Task: estimate the HSE06 result for a (010)-oriented surface of strontium scandium zirconium oxide Sr$_2$ScZrO$_6$ (P2$_1$/c) (5.8 Å thick film).
Answer: E$_{vac}$ − E$_F$ 6.36 eV

Q: What does HSE06 give for a (100)-oriented surface of HfTiZnGa intermetallic (I$\bar{4}$m2) (8.2 Å thick film)?
A: The E$_{vac}$ − E$_F$ is 4.03 eV.

Q: What does r2SCAN+D3(BJ)-ATM give for a (100)-oriented surface of SrMgPd intermetallic (Pnma) (15.0 Å thick film)?
A: The E$_{vac}$ − E$_F$ is 3.59 eV.

Task: estimate the r2SCAN result for a (100)-oriented surface of iridium nickel oxide Ir$_2$NiO$_6$ (P4$_2$/mnm) (6.6 Å thick film).
Answer: E$_{vac}$ − E$_F$ 6.41 eV

Task: estimate the HSE06 result for the (11-20) surface of NiCu3 (P-6m2) (3.7 Å film) (remark: doubtful).
Answer: E$_{vac}$ − E$_F$ 4.40 eV

Task: estimate the PBEsol result for TaSi$_2$C$_3$(100) (I$\bar{4}$m2) (4.8 Å thick film).
Answer: E$_{vac}$ − E$_F$ 4.57 eV

Task: estimate the r2SCAN result for a (110)-oriented surface of Sc$_3$Zn$_2$Ga intermetallic (P4/mmm) (9.3 Å thick film).
Answer: E$_{vac}$ − E$_F$ 3.98 eV

Task: estimate the GAM result for a (010)-oriented surface of nickel silver tin antimonide Ni$_3$AgSn$_2$Sb (Cm) (6.2 Å thick film).
Answer: E$_{vac}$ − E$_F$ 4.16 eV